According to DFT-HSE06, the point defect Hf_Al in ordered AlSb0.125As0.875 (space group F-43m) (ordered alloy, 16e site, 4 As neighbours at a mean 2.48 Å) (remark: this method missed its lab check on levels) has a zero-phonon energy for hole capture at a centre of charge 0 of 1.41 eV, a reorganisation energy λ for hole capture by a centre of charge 0 of 0.10 eV, a luminescence band maximum for radiative capture of a hole by the defect with charge 0 of 1.30 eV and a full width at half maximum of the emission band at 300 K for hole capture at charge 0 of 0.17 eV. At the DFT-HSE06 level, the point defect Hf_In in ordered In0.5Al0.5P (space group P-4m2) (remark: this method missed its lab check on levels) shows a zero-phonon energy for hole capture at a centre of charge 0 of 1.77 eV, a reorganisation energy λ for hole capture by a centre of charge 0 of 0.13 eV, a luminescence band maximum for radiative capture of a hole by the defect with charge 0 of 1.64 eV and a full width at half maximum of the emission band at 300 K for hole capture at charge 0 of 0.19 eV. At the DD-RSH-CAM level, Ag on Nb's site in ferroelectric LiNbO3 (space group R3c) shows a zero-phonon energy for hole capture at a centre of charge -4 of 3.49 eV, a reorganisation energy λ for hole capture by a centre of charge -4 of 1.17 eV, a mean phonon energy of the q → q + 1 hole-capture transition with q = -4 of 75 meV, a Huang–Rhys factor S (lower bound, hole capture, q = -4) of 15.7, a crossing-point barrier for nonradiative multiphonon hole capture by the center in charge state -4 of 1.14 eV and a luminescence band maximum for radiative capture of a hole by the defect with charge -4 of 2.32 eV. According to DD-RSH-CAM, the point defect Au_i in ordered Mg0.5Zn0.5O (space group Pmc2_1) (alloy with an ordered atomic arrangement) (remark: a lower state may be missing; a charge may not be stable; this method missed its lab check on levels) has a zero-phonon energy for electron capture at a centre of charge +2 of 4.46 eV, a reorganisation energy λ for electron capture by a centre of charge +2 of 1.48 eV, an E_em (radiative e⁻ capture, initial charge +2) of 2.98 eV and a full width at half maximum of the emission band at 300 K for electron capture at charge +2 of 0.73 eV.